DFT results

Task: estimate the HSE06 ΔSCF on r2SCAN geometries result for Ga_{Si}-Sb_{Si} in diamond cubic Si in #227 (charge 0, atom: Sb with 3 Si at 2.55 Å and 1 Ga at 2.60 Å, part of the defect) (remark: such values missed their lab check, which had only other elements; one k-point can split like atoms by about 0.3 eV).
Answer: Sb 3d binding energy minus that of antimony substituting for silicon in charge state +1 -0.67 eV